DFT results

Compound & System & Theory & Remark & ε(-1/-2) − E$_{VBM}$ (monoclinic ZrO$_{2}$) [eV] \\
\hline
an O vacancy near the interface of monoclinic ZrO2(001) on amorphous SiO2 & 0.8 Å into the monoclinic ZrO2 from interface 2, at a site bonded to 2 Zr & TASK & one site in one model; one charge is only metastable; the same calculation in HSE06 missed its lab check & 5.20 \\